formula & symmetry & theory & result & experiment \\
\hline
NbW2CN2 & P-6m2 & LDA & lattice parameter a 2.888 Å; lattice parameter c 8.471 Å; density 13.59 g/cm³; mean nearest-neighbor separation 2.176 Å; shortest interatomic distance 2.168 Å & - \\
WN (tungsten mononitride) & P6₃/mmc & PBEsol & lattice parameter a 2.824 Å; lattice parameter c 5.754 Å; density 16.54 g/cm³; mean nearest-neighbor separation 2.174 Å; shortest interatomic distance 2.174 Å & WN (phase not stated): density = 15940 kg/m³ \\
BaSrZr2O6 & P4/mmm & PBE & lattice parameter a 4.202 Å; lattice parameter c 8.403 Å; density 5.635 g/cm³; mean nearest-neighbor separation 2.265 Å; average distance from Sr to its 12 nearest neighbors 2.944 Å & - \\
CuAuSn & I4/mmm & SevenNet-l3i5 (machine-learned potential) & ΔEf -0.1 eV per atom & - \\